Simulation summary

Compound, Space group, Method, Remark, Result
SrCaSn2O6, "Amm2, No. 38", mBJ, doubtful, hole mass (harmonic mean over directions) 3.140 m_e
barium aluminum niobate, "Fm-3m, No. 225", MVS, doubtful, hole mass (harmonic mean over directions) 1.221 m_e
MgHgZnS3, "Pmm2, No. 25", r²SCAN, -, hole mass (harmonic mean over directions) 0.520 m_e
Sr6HfO8, Fm-3m, r2SCAN+rVV10, doubtful, hole mass (harmonic mean over directions) 1.386 m_e
AlIn3S2Se4, P1, r²SCAN, -, hole mass (harmonic mean over directions) 0.699 m_e; highest zone-centre vibration of the computed cell 478.7 cm⁻¹; energy of mixing from Al2SSe2 and In2SSe2 in the Cc structure 2.243 meV/atom
Sr2ScSbO6, "C2/m, No. 12", optB88-vdW, doubtful, hole mass (harmonic mean over directions) 2.117 m_e
BaPtAs2O8, "C2/m, No. 12", LMBJ, doubtful, hole mass (harmonic mean over directions) 2.872 m_e
Sr2ZnTe2F2, "P-4m2, No. 115", PBEsol, doubtful, hole mass (harmonic mean over directions) 0.541 m_e
AgPbTeF, "P4/nmm, No. 129", LDA, -, hole mass (harmonic mean over directions) 0.292 m_e
HgMg3S4, R3m, PBEsol, -, hole mass (harmonic mean over directions) 0.418 m_e; shear modulus (Hill average) 17.15 GPa; Young's modulus (Hill average) 46.84 GPa; elastic constant C11 87.73 GPa; elastic constant C12 47.23 GPa
SrAc2S2H4, "I4/mmm, No. 139", SOGGA, -, hole mass (harmonic mean over directions) 0.391 m_e; shear modulus (Hill average) 40.61 GPa; Young's modulus (Hill average) 100.2 GPa; elastic constant C11 135.6 GPa; elastic constant C12 48.64 GPa
Cu2InAlS3Se, P1, r²SCAN, -, hole mass (harmonic mean over directions) 0.552 m_e
SrCaBeP2, "Cmc21, No. 36", PBEsol, -, hole mass (harmonic mean over directions) 0.395 m_e; shear modulus (Hill average) 36.72 GPa; Young's modulus (Hill average) 91.21 GPa; Poisson's ratio (Hill average) 0.242; longitudinal speed of sound in a polycrystal 5.881 km/s
Cd2HgSTe2, Cm, TASK, -, hole mass (harmonic mean over directions) 0.238 m_e
CaZnGeSe4, "I-4, No. 82", r²SCAN, -, hole mass (harmonic mean over directions) 0.869 m_e
Mg2SeTe, "P4/mmm, No. 123", LDA, -, hole mass (harmonic mean over directions) 0.326 m_e
Rb2SnTeO6, "R3, No. 146", r²SCAN, doubtful, hole mass (harmonic mean over directions) 6.319 m_e
BiSc3Se6, Pm, r2SCAN+D3(BJ), -, hole mass (harmonic mean over directions) 0.974 m_e
Zn2SnSiAs3P, "P1, No. 1", r²SCAN, -, hole mass (harmonic mean over directions) 0.175 m_e; highest zone-centre vibration of the computed cell 433.6 cm⁻¹; energy of mixing from Zn2SnSiAs4 and Zn2SnSiP4 in the I-4 structure 2.921 meV/atom
PbTi2O5, "C2, No. 5", r2SCAN+rVV10, doubtful, hole mass (harmonic mean over directions) 2.074 m_e
BaPbZnO2Br2, Cm, r²SCAN, -, hole mass (harmonic mean over directions) 1.642 m_e
KRbCl2F2, Cmcm, mBEEF, doubtful, hole mass (harmonic mean over directions) 4.165 m_e
NbV3O10, "Pm, No. 6", rVV10, -, hole mass (harmonic mean over directions) 2.154 m_e; shear modulus (Hill average) 40.63 GPa; Young's modulus (Hill average) 107.2 GPa; highest zone-centre vibration of the computed cell 965.6 cm⁻¹; Poisson's ratio (Hill average) 0.319; longitudinal speed of sound in a polycrystal 6.442 km/s
TaAlSeCl4, "C2, No. 5", LDA, doubtful: the gap is so narrow that the bands may be inverted, hole mass (harmonic mean over directions) 0.214 m_e
Cu2SiS3, Imm2, HSEsol, doubtful, hole mass (harmonic mean over directions) 0.999 m_e
AgNaSn2F6, "R3, No. 146", PBEsol, doubtful, hole mass (harmonic mean over directions) 2.366 m_e
CdZn3O4, R3m, mBJ, -, hole mass (harmonic mean over directions) 1.058 m_e
Pt3S4Se2, "P3m1, No. 156", r2SCAN+rVV10, -, hole mass (harmonic mean over directions) 1.030 m_e
CuCdAlS3, "Cm, No. 8", SOGGA, doubtful, hole mass (harmonic mean over directions) 0.446 m_e
Sr3La3P3Te2Se, "Cm, No. 8", r²SCAN, -, hole mass (harmonic mean over directions) 0.561 m_e; highest zone-centre vibration of the computed cell 247.8 cm⁻¹; energy of mixing from SrLaPSe and SrLaPTe in the R3m structure 8.719 meV/atom
PtSnSeS2, C2/m, r2SCAN+rVV10, -, hole mass (harmonic mean over directions) 0.882 m_e
BaSrLa4Mg2O10, "I422, No. 97", r2SCAN+D3(BJ)-ATM, doubtful, hole mass (harmonic mean over directions) 1.077 m_e